Computed values

CoNiGe4 (space group R-3m), +1% [0001] uniaxial strain; DFT-PBEsol; average lateral strain: -0.337 %
Sr3CrN3 (space group P63/m), +1% [1-100] uniaxial strain; DFT-PBE; average lateral strain: -0.155 %
Ti3Nb3Al2C4 (space group P3m1), -1% uniaxial strain along [11-20]; DFT-PBEsol; average lateral strain: 0.240 %
magnesium sulfide (space group P63mc), -1.5% [1-100] uniaxial strain; DFT-PBE; average lateral strain: 0.511 %
smithsonite (zinc carbonate) (space group R-3c), +1.5% [1-100] uniaxial strain; DFT-PBEsol; average lateral strain: -0.500 %
NiZnTi2O6 (space group R3), -1% [1-100] uniaxial strain; DFT-PBEsol; average lateral strain: 0.355 %
AgFeO2 (space group R-3m), +3% uniaxial strain along [1-100]; DFT-PBEsol; average lateral strain: -1.030 %
In3Ga2Al3N8 (space group P3m1), -2.4% [11-20] uniaxial strain; DFT-PBE; average lateral strain: 0.596 %
InAlSb2 (space group P-4m2), +0.8% [001] uniaxial strain; DFT-PBEsol; average lateral strain: -0.270 %
NbMoS4 (space group P-6m2), +0.5% [11-20] uniaxial strain; PBE+D3(BJ); average lateral strain: -0.092 %
SnSi5C6 (space group P3m1), -1.5% uniaxial strain along [0001]; DFT-PBEsol; average lateral strain: 0.191 %
Pt6PbSb (space group P4/mmm), +0.75% uniaxial strain along [110]; DFT-PBE; average lateral strain: -0.311 %
TiTa3Co8 (space group P3m1), -1.5% [0001] uniaxial strain; DFT (LDA); average lateral strain: 0.418 %
W2Si3C5 (space group R3m), +1% [0001] uniaxial strain; DFT-PBEsol; average lateral strain: -0.246 %
Pb3ZrNb2O9 (space group P4mm), +1.6% [001] uniaxial strain; DFT-PBEsol; average lateral strain: -0.438 %
Pb2ZrNbO6 (space group P4/mmm), -2.25% [001] uniaxial strain; DFT-PBE; average lateral strain: 0.640 %
KSrCO3F (space group P-6m2), -0.75% [0001] uniaxial strain; DFT-PBEsol; average lateral strain: 0.108 %
yttrium orthoaluminate (space group R-3c), +1% [0001] uniaxial strain; DFT-PBEsol; average lateral strain: -0.171 %
GeGa4Te7 (space group P-3m1), -2% [1-100] uniaxial strain; rev-vdW-DF2; average lateral strain: 1.264 %
MnGe4Se2Te3 (space group I4mm), -1% [001] uniaxial strain; DFT-PBE; average lateral strain: 0.066 %
Hf4TiCN4 (space group R3m), +0.75% uniaxial strain along [11-20]; DFT-PBE; average lateral strain: -0.189 %
Mn3Fe3Ni4 (space group P4/mmm), +1.2% [110] uniaxial strain; DFT-PBEsol (remark: doubtful); average lateral strain: -0.428 %
Si3Ge2Sn (space group P3m1), +1% [1-100] uniaxial strain; DFT-PBE; average lateral strain: -0.216 %
TaNb4VN6 (space group P-6), +1% [1-100] uniaxial strain; DFT-r2SCAN; average lateral strain: -0.253 %
YSc2InN4 (space group I-4m2), -2% [001] uniaxial strain; DFT-PBEsol; average lateral strain: 0.539 %
BaSrHf2O6 (space group P4/mmm), -1% [110] uniaxial strain; DFT-PBE (remark: doubtful: the cells may differ in a second way, such as a distortion that only some of them made, so their differences needn't come from the stated change); average lateral strain: 0.189 %
TiSnS4 (space group I-4), -3% [001] uniaxial strain; DFT (LDA); average lateral strain: 1.641 %
corundum V2O3 (space group R-3c), -1.2% uniaxial strain along [0001]; DFT-PBEsol; average lateral strain: 0.482 %
ZrTaNb2N4 (space group P-6m2), -1.5% uniaxial strain along [0001]; DFT-r2SCAN; average lateral strain: 0.304 %
YBi2O4Cl (space group P4/mmm), +2.25% [001] uniaxial strain; DFT-PBE; average lateral strain: -0.209 %
BaNb3O6 (space group R3m), +0.5% [0001] uniaxial strain; DFT-PBEsol; average lateral strain: -0.051 %
Nb2WCN2 (space group P3m1), +1.6% [0001] uniaxial strain; DFT-PBE; average lateral strain: -0.278 %